DFT results

Compound, Space group, Theory, Remark, ΔH_mix relative to MgSn3O4 (P21/m) and MgGe3O4 (P21/m) [meV/atom]
monoclinic SnMg2Ge5O8, No. 6, WC, doubtful: the cell and its end members may not have kept one structure, 1.089